PdS6Br2 (space group P-1) by rev-vdW-DF2 => average volume per atom 23 Å³ per atom
stannous selenide (space group P2_1/m), -3% uniaxial strain along [100] by LDA => computed minimum direct band gap 0.325 eV; vs experiment: unstrained SnSe (orthorhombic, Pnma): smallest direct gap = 1.2 eV (300 K)
Cu3TeF8 (space group C222) by LDA (remark: doubtful: the smearing may have much effect on the result) => spin polarisation near the Fermi level -36.66 %, maximum local spin moment 0.271 Bohr magnetons
Ru3PtAl4 (space group R-3m) by MVS => density of states within about 0.2 eV of the Fermi energy 0.315 states/eV per atom
Ag2CuAl4 (space group R3m), -1% biaxial strain in the (0001) plane by r²SCAN => average volume per atom 15 Å³ per atom
Ge2SnSiO8 (space group Imm2) by rigid-ion Morse (force field) => average volume per atom 10 Å³ per atom
ZrIrAs (space group P4/nmm) by r2SCAN+SOC => average volume per atom 20 Å³ per atom
Li10Zn4O9 (space group P4_2/nmc), +0.5% biaxial strain in the (001) plane by HSE06 => average volume per atom 9 Å³ per atom
ordered Cd0.25Hg0.75Te (space group I-42m), +2% biaxial strain in the (100) plane, other dimensions held by PET-OMAD-S (machine-learned potential) => E_strained − E_unstrained 6.835 meV atom⁻¹, mean in-plane stress (negative in compression) 1.553 GPa
C6H7NS3 (space group P21/m) by HISS (remark: doubtful) => hole effective mass mh* harmonically averaged over directions 1.844 mₑ
MoW2Se3Te3 (space group P3m1) by SCAN+rVV10 => density of states within about 0.2 eV of the Fermi energy 0.296 states/eV per atom
C2N2Te4 (space group P2_1/c) by N12 => CBM effective mass 1.03 mₑ
TaTiRu2 (space group Pmma) by PBEsol => average volume per atom 15 Å³ per atom
La2Y3ScSe9 (space group P3m1) by r²SCAN => computed minimum direct band gap 1.393 eV
dicobalt diphosphate (space group P2_1/c) by r²SCAN (remark: doubtful) => hole effective mass mh* harmonically averaged over directions 9.165 mₑ
ordered Rb0.5NaLi1.5P (space group R-3m) by HSE06 => computed minimum direct band gap 1.906 eV, hole effective mass mh* harmonically averaged over directions 0.842 mₑ